| compound | symmetry | system | theory | result | expt. |
|---|---|---|---|---|---|
| CNa₂SSr₂ | P6̄, #174 | -1.5% uniaxial deformation along [0001] | DFT (PBEsol) | cell length a 7.247 Å; c-axis lattice parameter 8.464 Å; mass density 3.433 g/cm^3; average nearest-neighbor distance 2.781 Å; d_min(S–first shell) 2.817 Å; longest S bond length in the first coordination shell 3.092 Å | - |
| ZrGeSi2O8 | P3m1 | - | AM05 | theoretical bandgap energy 4.60 eV | - |
| rutile titania | - | -1.2% uniaxial deformation along [001] | GLLB-SC | theoretical bandgap energy 3.75 eV | unstrained TiO2 (rutile, P42/mnm): band gap 3.0 eV (direct) |
| titanium | P6/mmm, #191 | - | DFT-LDA | lowest zone-center optical phonon frequency (negative if imaginary) 133.5 cm-1 | - |
| WRuO4 | P-421m | +3% biaxial strain in the (001) plane | DFT (PBEsol) | mean atomic volume 11.0 Å³ per atom | - |
| AlPS4 | P-42c | +1% biaxial strain in the (001) plane | PBE+D3(BJ) | strain energy 0.820 meV atom⁻¹; mean in-plane stress (negative in compression) 0.560 GPa | - |
| thortveitite-type magnesium diarsenate | - | biaxial ε∥ = -1%, (001) plane | DFT (PBE) | strain energy 1.269 meV atom⁻¹; mean in-plane stress (negative in compression) -1.431 GPa | - |
| BiGePd₂ | Cm, #8 | at 5 GPa | DFT (PBE) | mean atomic volume 18.6 Å³ per atom | - |